IrCo3Mo4 [Pmm2], at 2 gigapascals; r2SCAN; longest distance from Mo to its first shell of neighbours 2.743 Å; change in volume -0.679 %
MoTa2Ge2Si4 [C2], at 3 gigapascals; r2SCAN; longest distance from Mo to its first shell of neighbours 2.841 Å; change in volume -1.535 %
MoV2O8 [C2/m], at 4 gigapascals; r2SCAN; longest distance from Mo to its first shell of neighbours 1.909 Å; change in volume -2.224 %
CoRuMo [Amm2], +0.5% equibiaxial strain in (001); r2SCAN; longest distance from Mo to its first shell of neighbours 2.868 Å; strain normal to the (001) plane -0.392 %
Mo2Y5O12 [C2/m], uniaxial strain ε = +1.5% along [100]; r2SCAN; longest distance from Mo to its first shell of neighbours 2.113 Å; mean transverse strain -0.434 %
MoNbSi [Pnma]; r2SCAN; longest distance from Mo to its first shell of neighbours 3.029 Å
MoW3Nb [Fmm2], at 2 gigapascals; r2SCAN; longest distance from Mo to its first shell of neighbours 2.753 Å; change in volume -0.699 %
Al6Ru2Mo [Fmmm], -0.5% equibiaxial strain in (001); r2SCAN; longest distance from Mo to its first shell of neighbours 3.191 Å; strain normal to the (001) plane 0.388 %
Mo4W3 [Fmm2], at 2 gigapascals; r2SCAN; longest distance from Mo to its first shell of neighbours 2.736 Å; change in volume -0.670 %
CoMoNb [Cm], at 5 gigapascals; r2SCAN; longest distance from Mo to its first shell of neighbours 3.055 Å; change in volume -2.188 %
MoFe2B4 [Immm], -1% biaxial strain in the (001) plane; r2SCAN; longest distance from Mo to its first shell of neighbours 2.446 Å; strain normal to the (001) plane 0.543 %
Mo2TiWTe8 [Imm2], uniaxial strain ε = -2.4% along [010]; r2SCAN+rVV10; longest distance from Mo to its first shell of neighbours 2.736 Å; mean transverse strain 0.283 %
Ta2MoWSi2C6 [Cm], +2.4% biaxial strain in the (001) plane; r2SCAN; longest distance from Mo to its first shell of neighbours 2.165 Å; strain normal to the (001) plane -2.134 %
W3MoGe2Si6 [Pm], +3% uniaxial strain along [010]; r2SCAN; longest distance from Mo to its first shell of neighbours 2.683 Å; mean transverse strain -0.363 %
Nb2Mo3Se10 [Cm], at 1 GPa; r2SCAN+D3(BJ); longest distance from Mo to its first shell of neighbours 2.551 Å; change in volume -2.184 %
Mo7W5 [P2/m], -1% equibiaxial strain in (001); r2SCAN; longest distance from Mo to its first shell of neighbours 2.763 Å; strain normal to the (001) plane 0.926 %